1. orthorhombic GaI3In2 [Immm, #71]: r2SCAN+rVV10 mean Bader basin volume (In) 31.5 Å³, mean Bader basin volume (Ga) 25.4 Å³, mean Bader basin volume (I) 47.6 Å³
2. monoclinic Au3SbSn [P21/m, #11]: r2SCAN+rVV10 mean Bader basin volume (Au) 25.0 Å³, mean Bader basin volume (Sn) 19.5 Å³, mean Bader basin volume (Sb) 24.8 Å³
3. trigonal Ag2Cl9K3Mn [P-3m1, #164]: r2SCAN+U+rVV10 mean Bader basin volume (K) 22.9 Å³, mean Bader basin volume (Ag) 15.6 Å³, mean Bader basin volume (Mn) 9.9 Å³, mean Bader basin volume (Cl) 29.7 Å³
4. FeCrO2F2 [Pmm2]: r2SCAN+U+rVV10 mean Bader basin volume (Fe) 7.6 Å³, mean Bader basin volume (Cr) 7.8 Å³, mean Bader basin volume (O) 11.8 Å³, mean Bader basin volume (F) 13.2 Å³
5. monoclinic C3Sc2Sn3Zr4 [C2/c, #15]: DFT-r2SCAN mean Bader basin volume (Sc) 10.8 Å³, mean Bader basin volume (Zr) 14.3 Å³, mean Bader basin volume (Sn) 30.3 Å³, mean Bader basin volume (C) 15.9 Å³
6. hexagonal SiSn3Zr5 [P63/mcm, #193]: DFT-r2SCAN mean Bader basin volume (Zr) 16.6 Å³, mean Bader basin volume (Sn) 29.1 Å³, mean Bader basin volume (Si) 21.4 Å³
7. tetragonal AgPd6Zr [P4/mmm, #123]: DFT-r2SCAN mean Bader basin volume (Zr) 12.2 Å³, mean Bader basin volume (Pd) 16.4 Å³, mean Bader basin volume (Ag) 15.4 Å³
8. orthorhombic LiS2Tl [Pna21, #33]: DFT-r2SCAN mean Bader basin volume (Li) 3.7 Å³, mean Bader basin volume (Tl) 24.1 Å³, mean Bader basin volume (S) 33.8 Å³
9. monoclinic O6RhSr2Y [P21/c, #14]: DFT-r2SCAN mean Bader basin volume (Sr) 16.5 Å³, mean Bader basin volume (Y) 11.8 Å³, mean Bader basin volume (Rh) 10.0 Å³, mean Bader basin volume (O) 13.6 Å³
10. orthorhombic Al4CoLa [Cmcm, #63]: DFT-r2SCAN mean Bader basin volume (La) 21.9 Å³, mean Bader basin volume (Co) 27.9 Å³, mean Bader basin volume (Al) 15.1 Å³
11. EuCo3O6 [C2/m]: r2SCAN+U mean Bader basin volume (Eu) 16.5 Å³, mean Bader basin volume (Co) 7.1 Å³, mean Bader basin volume (O) 12.2 Å³
12. Th2Ge [I4/mcm]: DFT-r2SCAN mean Bader basin volume (Th) 29.5 Å³, mean Bader basin volume (Ge) 25.0 Å³
13. orthorhombic HfRh4ScSi2 [Amm2, #38]: DFT-r2SCAN mean Bader basin volume (Sc) 10.0 Å³, mean Bader basin volume (Hf) 12.6 Å³, mean Bader basin volume (Rh) 18.5 Å³, mean Bader basin volume (Si) 11.9 Å³
14. tetragonal ordered Hf0.5Ti0.5NiCuGa [P-4m2, #115]: DFT-r2SCAN mean Bader basin volume (Hf) 13.0 Å³, mean Bader basin volume (Ti) 9.8 Å³, mean Bader basin volume (Ni) 14.5 Å³, mean Bader basin volume (Cu) 13.5 Å³, mean Bader basin volume (Ga) 14.3 Å³
15. orthorhombic Ga2PdZr [Pnma, #62]: DFT-r2SCAN mean Bader basin volume (Zr) 15.0 Å³, mean Bader basin volume (Pd) 19.2 Å³, mean Bader basin volume (Ga) 16.3 Å³
16. Os3Be17 [Im-3]: DFT-r2SCAN mean Bader basin volume (Os) 44.7 Å³, mean Bader basin volume (Be) 2.5 Å³
17. orthorhombic BiSbSn4 [Pmmm, #47]: r2SCAN+rVV10 mean Bader basin volume (Sn) 27.7 Å³, mean Bader basin volume (Bi) 30.6 Å³, mean Bader basin volume (Sb) 29.2 Å³
18. orthorhombic Ca7GeN2Sn2 [Cmmm, #65]: DFT-r2SCAN mean Bader basin volume (Ca) 14.7 Å³, mean Bader basin volume (Sn) 44.9 Å³, mean Bader basin volume (Ge) 48.0 Å³, mean Bader basin volume (N) 20.0 Å³
19. rhombohedral Bi3P [R3m, #160]: r2SCAN+rVV10 mean Bader basin volume (Bi) 31.7 Å³, mean Bader basin volume (P) 26.4 Å³
20. cubic AuBi2 [Fm-3m, #225]: r2SCAN+rVV10 mean Bader basin volume (Au) 25.6 Å³, mean Bader basin volume (Bi) 29.8 Å³
21. tetragonal AgAu3Sc2 [P4mm, #99]: DFT-r2SCAN mean Bader basin volume (Sc) 10.5 Å³, mean Bader basin volume (Ag) 20.0 Å³, mean Bader basin volume (Au) 23.1 Å³
22. rhombohedral Al8Fe9Sc2 [R-3m, #166]: DFT-r2SCAN mean Bader basin volume (Sc) 11.4 Å³, mean Bader basin volume (Fe) 18.0 Å³, mean Bader basin volume (Al) 10.2 Å³
23. monoclinic AtFr2O6Rb3 [C2/m, #12]: DFT-r2SCAN mean Bader basin volume (Fr) 37.2 Å³, mean Bader basin volume (Rb) 26.1 Å³, mean Bader basin volume (At) 11.8 Å³, mean Bader basin volume (O) 16.9 Å³
24. triclinic I10La6Ru [P-1, #2]: r2SCAN+rVV10 mean Bader basin volume (La) 24.8 Å³, mean Bader basin volume (Ru) 37.1 Å³, mean Bader basin volume (I) 51.3 Å³
25. rhombohedral As4HgIn4Se [R3m, #160]: r2SCAN+rVV10 mean Bader basin volume (Hg) 27.8 Å³, mean Bader basin volume (In) 23.4 Å³, mean Bader basin volume (As) 32.5 Å³, mean Bader basin volume (Se) 32.0 Å³
26. orthorhombic HoK2O8PW [Ibca, #73]: DFT-r2SCAN mean Bader basin volume (K) 20.2 Å³, mean Bader basin volume (Ho) 12.4 Å³, mean Bader basin volume (W) 12.0 Å³, mean Bader basin volume (P) 2.7 Å³, mean Bader basin volume (O) 16.9 Å³
27. tetragonal Au5PtZn8 [I-4, #82]: DFT-r2SCAN mean Bader basin volume (Pt) 21.6 Å³, mean Bader basin volume (Au) 21.6 Å³, mean Bader basin volume (Zn) 12.2 Å³
28. TiV [Pm]: DFT-r2SCAN mean Bader basin volume (Ti) 14.3 Å³, mean Bader basin volume (V) 17.6 Å³
29. rhombohedral Fe9Sc2Zr [R-3m, #166]: DFT-r2SCAN mean Bader basin volume (Sc) 11.0 Å³, mean Bader basin volume (Zr) 14.9 Å³, mean Bader basin volume (Fe) 14.8 Å³
30. cubic Cl15CoZr6 [Im-3m, #229]: DFT-r2SCAN mean Bader basin volume (Co) 21.3 Å³, mean Bader basin volume (Zr) 13.0 Å³, mean Bader basin volume (Cl) 29.4 Å³
31. monoclinic C6TiV5 [C2/m, #12]: DFT-r2SCAN mean Bader basin volume (Ti) 7.4 Å³, mean Bader basin volume (V) 7.5 Å³, mean Bader basin volume (C) 10.7 Å³
32. tetragonal La2ScSi2 [P4/mbm, #127]: DFT-r2SCAN mean Bader basin volume (La) 24.8 Å³, mean Bader basin volume (Sc) 19.8 Å³, mean Bader basin volume (Si) 29.3 Å³